Calculated properties

crystal; space group; system; theory; remark; surface energy per unit area [J/m2]; measured
Fe2CoNi; Cmcm; (001) surface, 4.0 Å film; DFT-PBEsol; -; 2.32; -
TaWMo; Fmm2; (010) surface, 9.2 Å film; PET-OMat-S (machine-learned potential); -; 2.80; -
w-BN; P6₃mc; (101̄0) face, 13.2 Å film; MS2; doubtful: it includes the strain energy of another functional's geometry; 2.24; -
tetragonal HgAg₂SiTe₄; I4̄2m; (100) face, 9.4 Å film; DFT-PBEsol; -; 0.42; -
cubic Cu₄OSe; P4̄3m; (110) face, 13.2 Å film; DFT-PBEsol; -; 0.12; -
rocksalt SrTe; Fm3̄m; (110) face, 14.0 Å film; DFT-PBEsol; -; 0.64; -
rhombohedral SnPbSTe; R3m; (112̄0) face, 4.3 Å film; PET-MAD-S 1.6 (machine-learned potential); -; 0.15; -
cubic OsMg₂H₆; Fm3̄m; (111) face, 7.6 Å film; DFT-PBEsol; -; 0.55; -
MgCd2Te3; Imm2; (010) surface, 20.6 Å film; PET-OMAD-S (machine-learned potential); -; 0.26; -
tetragonal Ga₃Co₂Ir; P4/mmm; (110) face, 8.3 Å film; PET-OMat-S (machine-learned potential); -; 1.26; -
trigonal BiSnCuAu; P3m1; (112̄0) face, 4.4 Å film; DFT (LDA); doubtful: it includes the strain energy of another functional's geometry; 0.83; -
orthorhombic SnHfO₄; Cmmm; (010) face, 10.2 Å film; PET-OMat-S (machine-learned potential); -; 1.24; -
WC-type TaC; -; (112̄0) face, 9.1 Å film; DFT-PBE; doubtful: it includes the strain energy of another functional's geometry; 2.64; TaC (phase not stated): mean surface energy 1.29 J/m² (1373 K)
InGaAl2P4; R3m; (11-20) surface, 5.9 Å film; PET-OMAD-S (machine-learned potential); -; 0.91; -
WP2; C2/m; (100) surface, 14.9 Å film; DFT-PBE; -; 1.52; -
Ir2Cu; I4/mcm; (101) surface, 3.5 Å film; PET-MAD-S 1.6 (machine-learned potential); -; 1.74; -
orthorhombic RuWO₄; Cmmm; (100) face, 10.1 Å film; PET-MAD-S 1.6 (machine-learned potential); -; 1.73; -
TiO₂(B); C2/m; (110) face, 7.1 Å film; SevenNet-l3i5 (machine-learned potential); -; 0.54; TiO2 (rutile, P42/mnm): mean surface energy 2.2 J/m² (calorimetry)
Ru2CSi; P21; (100) surface, 13.2 Å film; PET-MAD-S 1.6 (machine-learned potential); -; 2.18; -
monoclinic Al₂CuAu; P2₁/m; (001) face, 18.9 Å film; PET-MAD-S 1.6 (machine-learned potential); -; 1.45; -
Ga3PAsSb; P3m1; (11-20) surface, 4.1 Å film; DFT-PBEsol; -; 0.49; -
monoclinic ordered Sn₀.₅Ge₀.₅O₂; P2₁/c; (010) face, 9.4 Å film; DFT-PBEsol; doubtful: it includes the strain energy of another functional's geometry; 1.09; -
CoPd; R-3m; (10-10) surface, 6.1 Å film; MEAM (force field); -; 2.01; -
tetragonal GaLiO₂; P4₁2₁2; (001) face, 9.6 Å film; DFT (LDA); doubtful: it includes the strain energy of another functional's geometry; 1.80; -
La2CoNi; R3m; (11-20) surface, 6.0 Å film; PET-OMat-S (machine-learned potential); doubtful: the cell's symmetry or starting geometry may have kept it from a lower structure; 0.87; -
ScNi2Si2; I4/mmm; (100) surface, 7.6 Å film; DFT-PBE; -; 1.88; -
trigonal Zr₂HfN₃; P3̄m1; (101̄0) face, 5.6 Å film; WC; doubtful: it includes the strain energy of another functional's geometry; 2.90; -
GaAlN2; Pmn21; (100) surface, 4.7 Å film; PBE+D3(BJ); doubtful: it includes the strain energy of another functional's geometry; 2.45; -
h-ScN; P6₃/mmc; (112̄0) face, 9.2 Å film; DFT (LDA); doubtful: it includes the strain energy of another functional's geometry; 1.70; -
GaAlP2; P3m1; (11-20) surface, 3.8 Å film; DFT (r2SCAN); -; 0.74; -
fluorite-type SrCl2; Fm-3m; (110) surface, 12.2 Å film; DFT-PBEsol; -; 0.31; -
hexagonal InMo₃Te₃; P6₃/m; (0001) face, 6.9 Å film; DFT-PBE; -; 0.73; -